transition-state theory on r2SCAN+rVV10 predicts that the reaction [C5H7O2]* + Hf(MeCp)2Me2 → Me* + [C5H7O2]Hf(MeCp)2Me* (Hf(MeCp)2Me2 = dimethylbis(methylcyclopentadienyl)hafnium) at a full inhibitor layer of acetylacetone (enol) (bound by Hacac → C5H7O2* + ½ H2; 2.7 per nm²) on clean W(110) (lateral cell area 1.48 nm², under 10 Pa of gas) (remark: not checked against measurements; a higher saddle may lie on the way; an unconfirmed saddle; the product can fall back, so it assumes a further step that takes 1 s; with estimated vibrations) has a log10(r_net / s⁻¹) per site at 150 °C, competing reactions neglected of -22.6, a log10(r_net / s⁻¹) per site at 250 °C, competing reactions neglected of -19.0 and a log10(r_net / s⁻¹) per site at 350 °C, competing reactions neglected of -17.4.
transition-state theory on HSE06-D3(BJ)//r2SCAN+rVV10 predicts that the reaction MoOCl4 → MoOCl3* + Cl* on aminated monoclinic HfO2(001), with 3.8 bridging NH2 and 3.8 bridging OH per nm² (1.06 nm² cell, gas at 10 Pa) (remark: r2SCAN+rVV10 missed its lab check on sticking probabilities; the product can fall back, so it assumes a further step that takes 1 s; the saddle may be that of another motion; the slab has a lower form) has a log10(r_net / s⁻¹) per site at 150 °C, competing reactions neglected of 3.9, a log10(r_net / s⁻¹) per site at 250 °C, competing reactions neglected of 2.9, a log10(r_net / s⁻¹) per site at 350 °C, competing reactions neglected of 0.4 and a log10(r_net / s⁻¹) per site at 450 °C, competing reactions neglected of -1.6.
transition-state theory on r2SCAN+rVV10 predicts that the reaction C2H3O2* → C2H3O* + O* at a full inhibitor layer of acetic acid (bound by AcOH → C2H3O2* + ½ H2; 6.7 per nm²) on clean Cu(111) (slab cell with a surface area of 1.48 nm²) (remark: this method missed its lab check on layers' densities and losses; faster ways of decomposing weren't searched; the product can fall back, so it assumes a further step that takes 1 s; the products may lie far above their lowest places; with estimated vibrations) has a log10(r_net / s⁻¹) per site at 150 °C, competing reactions neglected of -25.6, a log10(r_net / s⁻¹) per site at 250 °C, competing reactions neglected of -20.8, a log10(r_net / s⁻¹) per site at 350 °C, competing reactions neglected of -17.5 and a log10(r_net / s⁻¹) per site at 450 °C, competing reactions neglected of -15.1.
transition-state theory on optB88-vdW//r2SCAN+rVV10 gives the reaction HfCp2Me2 → C12H15Hf* + H* (by C-H scission; HfCp2Me2 = bis(cyclopentadienyl)dimethylhafnium) on bare Co(0001) (0.84 nm² cell, gas at 10 Pa) (remark: r2SCAN+rVV10 missed its lab check on sticking probabilities; assumes that the H is carried off; crowded by its periodic images; other bonds change too) a log10(r_net / s⁻¹) per site at 150 °C, competing reactions neglected of 4.1, a log10(r_net / s⁻¹) per site at 250 °C, competing reactions neglected of 4.1, a log10(r_net / s⁻¹) per site at 350 °C, competing reactions neglected of 3.9 and a log10(r_net / s⁻¹) per site at 450 °C, competing reactions neglected of 3.3.
transition-state theory on optB88-vdW//r2SCAN+rVV10 predicts that the reaction [C6H6N]* + RuCpEt(CO)2 → Et* + [C6H6N]Ru(C5H5)(CO)2 (RuCpEt(CO)2 = dicarbonyl(cyclopentadienyl)(ethyl)ruthenium) at a full inhibitor layer of aniline (bound by aniline → C6H6N* + ½ H2; 4.5 per nm²) on clean (100)-oriented TiN surface (lateral cell area 1.78 nm², under 10 Pa of gas) (remark: not checked against measurements; from a constrained structure, not a true saddle; the final products' energy is unknown; with estimated vibrations) has a log10(r_net / s⁻¹) per site at 150 °C, competing reactions neglected of -69.5, a log10(r_net / s⁻¹) per site at 250 °C, competing reactions neglected of -56.6 and a log10(r_net / s⁻¹) per site at 350 °C, competing reactions neglected of -47.8.
transition-state theory on optB88-vdW//r2SCAN+rVV10 gives the reaction PH2(tBu) → PH(tBu)* + H* (PH2(tBu) = (tert-butyl)phosphine) on bare (100)-oriented Ge surface reconstructed into a p(2×2) pattern of tilted dimers (lateral cell area 1.28 nm², under 10 Pa of gas) (remark: r2SCAN+rVV10 missed its lab check on sticking probabilities; a lower path may exist; the product can fall back, so it assumes a further step that takes 1 s) a log10(r_net / s⁻¹) per site at 150 °C, competing reactions neglected of 1.5, a log10(r_net / s⁻¹) per site at 250 °C, competing reactions neglected of 0.2, a log10(r_net / s⁻¹) per site at 350 °C, competing reactions neglected of -1.9 and a log10(r_net / s⁻¹) per site at 450 °C, competing reactions neglected of -3.4.
transition-state theory on HSE06-D3(BJ)//r2SCAN+rVV10 predicts that the reaction MoOF3* + H2 → MoHF3(OH)* on Cu2O(100) with 5.6 μ-OH/nm² (a copper native-oxide model) bearing the O-MoOF3* product of O-H* + MoOF4 → O-MoOF3* + HF (lateral cell area 1.43 nm², under 10 Pa of gas) (remark: not checked against measurements; its electronic state is in doubt; the precursor's own reaction is doubtful; the product can fall back, so it assumes a further step that takes 1 s; with estimated vibrations) has a log10(r_net / s⁻¹) per site at 150 °C, competing reactions neglected of -24.6, a log10(r_net / s⁻¹) per site at 250 °C, competing reactions neglected of -22.2, a log10(r_net / s⁻¹) per site at 350 °C, competing reactions neglected of -20.5 and a log10(r_net / s⁻¹) per site at 450 °C, competing reactions neglected of -19.3.
transition-state theory on optB88-vdW//r2SCAN+rVV10 predicts that the reaction O-H* + Mo(NMe2)4 → O-Mo(NMe2)3* + HNMe2 (Mo(NMe2)4 = tetrakis(dimethylamido)molybdenum) at a full inhibitor layer of bis(dimethylamino)dimethylsilane (bound by SiMe2(NMe2)2 + H* → SiC4H12N* + C2H7N; 2.1 per nm²), less one molecule per cell, on a-SiO2 (4.1 OH/nm²) (lateral cell area 1.45 nm², under 10 Pa of gas) (remark: not checked against measurements; one patch of a glass that a learned potential made; the reference layer relaxed to a lower form; the slab has a lower form; with estimated vibrations) has a log10(r_net / s⁻¹) per site at 150 °C, competing reactions neglected of 2.4, a log10(r_net / s⁻¹) per site at 250 °C, competing reactions neglected of 1.3 and a log10(r_net / s⁻¹) per site at 350 °C, competing reactions neglected of 0.5.
transition-state theory on optB88-vdW//r2SCAN+rVV10 predicts that the reaction O-[C6H11]* + HfCl4 → O-HfCl3* + [C6H11]Cl at a full inhibitor layer of 3-hexyne (bound by hexyne + H* → C6H11*; 2.7 per nm²) on model native oxide of W: a-WO3, 4.1 OH nm⁻² (lateral cell area 1.46 nm², under 10 Pa of gas) (remark: not checked against measurements; from a constrained structure, not a true saddle; one patch of a glass that a learned potential made; the separated products may be too high; with estimated vibrations) has a log10(r_net / s⁻¹) per site at 150 °C, competing reactions neglected of -14.6, a log10(r_net / s⁻¹) per site at 250 °C, competing reactions neglected of -12.0 and a log10(r_net / s⁻¹) per site at 350 °C, competing reactions neglected of -10.2.
transition-state theory on r2SCAN+rVV10 predicts that the reaction [C4H7O]* + Hf(NMe2)4 → NMe2* + [C4H7O]Hf(NMe2)3* (Hf(NMe2)4 = tetrakis(dimethylamido)hafnium) at a full inhibitor layer of butanal (bound by butanal → C4H7O* + H*; 3.8 per nm²) on bare C54-TiSi2(001) (1.57 nm² cell, gas at 10 Pa) (remark: not checked against measurements; from a constrained structure, not a true saddle; other bonds change too; the product can fall back, so it assumes a further step that takes 1 s; the slab has a lower form; with estimated vibrations) has a log10(r_net / s⁻¹) per site at 150 °C, competing reactions neglected of -18.7, a log10(r_net / s⁻¹) per site at 250 °C, competing reactions neglected of -19.1 and a log10(r_net / s⁻¹) per site at 350 °C, competing reactions neglected of -19.4.
transition-state theory on rev-vdW-DF2//r2SCAN+rVV10 predicts that the reaction [C6H6N]* + HfCp2Me2 → Me* + [C6H6N]Hf(C5H5)2Me* (HfCp2Me2 = bis(cyclopentadienyl)dimethylhafnium) at a full inhibitor layer of aniline (bound by aniline → C6H6N* + ½ H2; 1.9 per nm²), less one molecule per cell, on clean Ru(0001) (lateral cell area 1.57 nm², under 10 Pa of gas) (remark: not checked against measurements; from a constrained structure, not a true saddle; the product can fall back, so it assumes a further step that takes 1 s; with estimated vibrations) has a log10(r_net / s⁻¹) per site at 150 °C, competing reactions neglected of 3.0, a log10(r_net / s⁻¹) per site at 250 °C, competing reactions neglected of 1.2 and a log10(r_net / s⁻¹) per site at 350 °C, competing reactions neglected of -1.3.
transition-state theory on optB88-vdW//r2SCAN+rVV10 gives the reaction Ru(PhEt)* + H2 → Ru(PhEt)(H2) (which leaves the surface, with the co-reactant's H-H bond parted) on amorphous Si3N4 with 4.3 NH2 and 4.3 NH per nm², carrying the product of Ru(PhEt)(Et-chd) → Ru(PhEt)* + Et-chd (lateral cell area 1.16 nm², under 10 Pa of gas) (remark: not checked against measurements; a higher saddle may lie on the way; a lower path may exist; a spin crossing wasn't calculated; a structure isn't fully relaxed; an upper limit; includes a rearrangement of the surface; its edge-sharing tetrahedra may be unusually reactive; its electronic state is in doubt; one patch of a glass that a learned potential made; the final products' energy is unknown; the precursor's own reaction is doubtful; the reference surface relaxed to a lower form; the slab has a lower form; the surface rearranged as it relaxed) a log10(r_net / s⁻¹) per site at 150 °C, competing reactions neglected of -1.4, a log10(r_net / s⁻¹) per site at 250 °C, competing reactions neglected of -0.5, a log10(r_net / s⁻¹) per site at 350 °C, competing reactions neglected of 0.1 and a log10(r_net / s⁻¹) per site at 450 °C, competing reactions neglected of 0.6.
transition-state theory on r2SCAN+rVV10 gives the reaction O-H* + Mo(PhEt)2 → O-Mo(PhEt)(PhEt·H)* (Mo(PhEt)2 = bis(ethylbenzene)molybdenum) on NH2/OH/NH-terminated amorphous Si2N2O (1.7, 3.4 and 3.4 groups/nm², respectively) (lateral cell area 1.18 nm², under 10 Pa of gas) (remark: this method missed its lab check on sticking probabilities; a higher saddle may lie on the way; a lower path may exist; an unconfirmed saddle; from a constrained structure, not a true saddle; its edge-sharing tetrahedra may be unusually reactive; one patch of a glass that a learned potential made; the product can fall back, so it assumes a further step that takes 1 s; the slab has a lower form) a log10(r_net / s⁻¹) per site at 150 °C, competing reactions neglected of -13.8, a log10(r_net / s⁻¹) per site at 250 °C, competing reactions neglected of -14.0, a log10(r_net / s⁻¹) per site at 350 °C, competing reactions neglected of -14.2 and a log10(r_net / s⁻¹) per site at 450 °C, competing reactions neglected of -14.3.
transition-state theory on optB88-vdW//r2SCAN+rVV10 gives the reaction MoO2Cl2 → MoOCl2* + O* at a full inhibitor layer of pinacolborane (bound by HBpin → BC6H12O2* + ½ H2; 2.6 per nm²) on clean Mo(110) (lateral cell area 1.54 nm², under 10 Pa of gas) (remark: not checked against measurements; from a constrained structure, not a true saddle; its electronic state is in doubt; other bonds change too; the adsorbed precursor is ionized, so this holds only at about one per cell; the top may be a constrained point on the way into the layer; with estimated vibrations) a log10(r_net / s⁻¹) per site at 250 °C, competing reactions neglected of -8.1, a log10(r_net / s⁻¹) per site at 400 °C, competing reactions neglected of -6.5 and a log10(r_net / s⁻¹) per site at 550 °C, competing reactions neglected of -5.4.
transition-state theory on ωB97M-V//r2SCAN+rVV10 gives the reaction O-H* + Ru(C6H6)(chd) → O-Ru(C6H6)(chd·H)* (Ru(C6H6)(chd) = (benzene)(1,3-cyclohexadiene)ruthenium) on a-Al2O3 (7.2 OH/nm²) (lateral cell area 1.11 nm², under 10 Pa of gas) (remark: r2SCAN+rVV10 missed its lab check on sticking probabilities; a lower path may exist; includes a surface proton's move; one patch of a glass that a learned potential made; other bonds change too; the product can fall back, so it assumes a further step that takes 1 s; the slab has a lower form) a log10(r_net / s⁻¹) per site at 150 °C, competing reactions neglected of -2.4, a log10(r_net / s⁻¹) per site at 250 °C, competing reactions neglected of -4.9, a log10(r_net / s⁻¹) per site at 350 °C, competing reactions neglected of -6.6 and a log10(r_net / s⁻¹) per site at 450 °C, competing reactions neglected of -7.8.
transition-state theory on HSE06-D3(BJ)//r2SCAN+rVV10 gives the reaction O-[C3H9Si]* + HfCl4 → O-HfCl3* + [C3H9Si]Cl at a full inhibitor layer of (dimethylamino)trimethylsilane (bound by SiMe3(NMe2) + H* → SiC3H9* + C2H7N; 3.4 per nm²) on Si(100)-(2×1):OH,H (one pair per dimer, OH confined to one side of the dimer row) (lateral cell area 1.18 nm², under 10 Pa of gas) (remark: not checked against measurements; from a constrained structure, not a true saddle; the final products' energy is unknown; with estimated vibrations) a log10(r_net / s⁻¹) per site at 150 °C, competing reactions neglected of -36.6, a log10(r_net / s⁻¹) per site at 250 °C, competing reactions neglected of -29.8 and a log10(r_net / s⁻¹) per site at 350 °C, competing reactions neglected of -25.2.
transition-state theory on optB88-vdW//r2SCAN+rVV10 gives the reaction MoO2Cl2 → MoOCl2(H)* + O* (in which the surface's Si-Ge bond parts, with what it took from the surface in brackets) at a full inhibitor layer of (dimethylamino)trimethylsilane (bound by SiMe3(NMe2) + H* → SiC3H9* + C2H7N; 3.3 per nm²), less one molecule per cell, on OH/H-terminated Si0.5Ge0.5(100) (Si-OH and Ge-H on every dimer, alternating from side to side along the row) (lateral cell area 1.22 nm², under 10 Pa of gas) (remark: not checked against measurements; a structure isn't fully relaxed; from a constrained structure, not a true saddle; one random arrangement of the alloy; other bonds change too; the product can fall back, so it assumes a further step that takes 1 s; with estimated vibrations) a log10(r_net / s⁻¹) per site at 250 °C, competing reactions neglected of -6.1, a log10(r_net / s⁻¹) per site at 400 °C, competing reactions neglected of -6.5 and a log10(r_net / s⁻¹) per site at 550 °C, competing reactions neglected of -7.9.